First-principles data

Hf4Mn3Rh in P2/m by DFT (r2SCAN) → net spin moment 0.00 μ_B/atom